DFT results

1. (001) C₁₀H₁₄CdN₄O₄ surface [P-1], terminated by H over H and H, from the bulk band edges: r2SCAN+rVV10 ionization potential (IP) 5.89 eV
2. Cu4SnP10 [R3m], (01-12) surface, ending in half a plane of CuP2 over Cu2P2, from the bulk band edges: HSE ionization potential (IP) 5.82 eV
3. (110) Sr₃Al₂Bi₄ surface [C2/c], terminated by a half-occupied layer of Sr over Bi, from the bulk band edges: r2SCAN+rVV10 ionization potential (IP) 2.98 eV
4. SrV3O7 [Pmmn], (011) surface, ending in 2 O over Sr, from the bulk band edges: r2SCAN+U ionization potential (IP) 4.58 eV
5. (100) HfSe₂S surface [P2₁/m], terminated by Se over S, from the bulk band edges: HSE ionization potential (IP) 5.64 eV
6. (01-12) BaCa₂V₂O₈ surface [R-3], terminated by O over Ca, O and V, from the bulk band edges: HSE ionization potential (IP) 7.40 eV
7. NiFeO(PO₄) [Pnma], (001)-oriented surface, terminated by 2 O over Fe, from the bulk band edges: r2SCAN+U ionization potential (IP) 6.98 eV
8. (100) MnOF surface [C2/m], terminated by F over Mn₂O₂, from the bulk band edges: HSE ionization potential (IP) 8.44 eV
9. (001) BaY₂Si₂O₇F₂ surface [P-1], terminated by Y over F, from the bulk band edges: r²SCAN ionization potential (IP) 6.21 eV
10. Ag2HgGeTe3S [Cm], (110) surface, ending in half a plane of Te over Ag, from the bulk band edges: HSE ionization potential (IP) 5.76 eV
11. KAuF6 [R-3m], (10-10) surface, ending in F over 2 F and KAu, from the bulk band edges: HSE ionization potential (IP) 10.85 eV
12. CuWO3F2 [P21/m], (001) surface, ending in half a plane of Cu over 2 F, from the bulk band edges: r²SCAN ionization potential (IP) 8.31 eV
13. RbSb2 [C2/m], (20-1) surface, ending in Rb over Sb, from the bulk band edges: r2SCAN+rVV10 ionization potential (IP) 2.80 eV
14. calcite-type AlBO3 [R-3c], (10-14) surface, ending in O over AlBO, from the bulk band edges: HSE ionization potential (IP) 9.20 eV
15. (010) NaPr₂OsO₆ surface [P2₁/c], terminated by O over O and Pr, from the bulk band edges: HSE (remark: 4f levels left out) ionization potential (IP) 5.86 eV
16. K2SnCl4·H2O [Pnma], (100) surface, ending in 2 Cl over H, Sn, HO and 2 K, from the bulk band edges: r²SCAN ionization potential (IP) 6.30 eV